Calculated properties

compound; case; theory; remark; result
In at the [001] Σ13 (320) symmetric tilt grain boundary in fcc Cu; one solute atom per 0.69 nm²; PBEsol; only its sign in r2SCAN was checked against measurements; Rice-Wang change in the work of separation per solute atom (negative if embrittling) (solute left where the cleavage finds it) -0.33 eV
Mg at the Σ7 (21-30)[0001] symmetric tilt grain boundary in hcp Ru; one solute atom per 0.61 nm²; r2SCAN; "only its sign was checked against measurements; the host has moments that may be an artifact"; "Rice-Wang change in the work of separation per solute atom (negative if embrittling) (solute left where the cleavage finds it) -0.34 eV; change in the work of separation per area (solute left where the cleavage finds it) -0.09 J/m²"